Calculated properties

Calculations on Se on N's site at the threading screw (c-type) dislocation in GaN (P63mc) (Burgers vector [0001], line along [0001], lowest core structure found, one defect per 10.4 Å of line) with r²SCAN yield a distance from Se to its nearest atom (at the core, charge +1) of 1.86 Å, a Löwdin charge of Se (at the core, charge +1) of 0.45 e, a distance of its best site from the core's centre (charge +1) of 0.3 Å and an excess Voronoi volume of its best site in the clean core (charge +1) of -3.9 %.